DFT results

[BEEF-vdW] CoCu2Al4 (space group C2/m): density of states N(E) averaged over approximately E_F ± 0.4 eV = 0.541 states/eV per atom
[optPBE-vdW] SrMg4Pd2 intermetallic (space group P42/mnm): density of states N(E) averaged over approximately E_F ± 0.4 eV = 0.428 states/eV per atom
[PBEsol+SOC] calcium cobalt vanadium oxide (CaCo3V4O12) (space group Im-3), neutral vacant vanadium site, 40-atom host supercell: density of states N(E) averaged over approximately E_F ± 0.4 eV = 0.549 states/eV per atom, magnitude of the largest atomic orbital magnetic moment = 0.174 μ_B
[LDA (VWN)] Pt5Ni3 (space group P4/mmm): density of states N(E) averaged over approximately E_F ± 0.4 eV = 1.597 states/eV per atom, electron spin polarization in an energy window around E_F = -22.51 %, highest spin magnetic moment among all atomic sites = 0.603 μ_B
[SCAN+rVV10] calcium tin bismuth oxide (Ca2SnBiO6) (space group R3): density of states N(E) averaged over approximately E_F ± 0.4 eV = 0.209 states/eV per atom
[HSE06] Ti3Pd (space group Pm-3n), V substituting for Ti, 1 in 24: density of states N(E) averaged over approximately E_F ± 0.4 eV = 0.817 states/eV per atom
[HSE06] titanium gallium nitride (Ti3GaN2) (space group P63/mmc), substitutional O impurity at the N site, on 1 of 16 sublattice sites: density of states N(E) averaged over approximately E_F ± 0.4 eV = 0.362 states/eV per atom
[r2SCAN] gadolinium manganese silicide (GdMnSi) (space group P4/nmm): density of states N(E) averaged over approximately E_F ± 0.4 eV = 0.760 states/eV per atom, electron spin polarization in an energy window around E_F = -26.10 %, highest spin magnetic moment among all atomic sites = 7.287 μ_B
[PBEsol] gamma-vanadium dihydride: density of states N(E) averaged over approximately E_F ± 0.4 eV = 0.494 states/eV per atom
[r²SCAN+D3(BJ)] ruthenium boride (Ru2B3) (space group P63/mmc), substitutional Ga impurity at the B site (6-fold site), on 1 of 24 sublattice sites: density of states N(E) averaged over approximately E_F ± 0.4 eV = 0.222 states/eV per atom
[LDA] V3AsN (space group Cmcm), substitutional P impurity at the N site, on 1 of 6 sublattice sites: density of states N(E) averaged over approximately E_F ± 0.4 eV = 0.927 states/eV per atom
[HSE06] Al4Ba2Si3Ge (space group P-4m2), neutral vacant Si site (5-fold site), 30-atom host supercell: density of states N(E) averaged over approximately E_F ± 0.4 eV = 0.313 states/eV per atom
[HSE06] Sn4GeSi3 (space group R3m), substitutional Al impurity at the Sn site (site 1 of 4), on 1 of 16 sublattice sites: density of states N(E) averaged over approximately E_F ± 0.4 eV = 0.107 states/eV per atom
[r2SCAN] L12 Rh3Ti, substitutional Bi impurity at the Ti site, 11.1% Bi doping: density of states N(E) averaged over approximately E_F ± 0.4 eV = 0.776 states/eV per atom
[HSE06] titanium cobalt silicide (TiCoSi) (space group P4/nmm): density of states N(E) averaged over approximately E_F ± 0.4 eV = 0.476 states/eV per atom
[SCAN+rVV10] PtGaGe (space group F-43m), neutral Ge-on-Ga antisite, 24-atom cell: density of states N(E) averaged over approximately E_F ± 0.4 eV = 0.283 states/eV per atom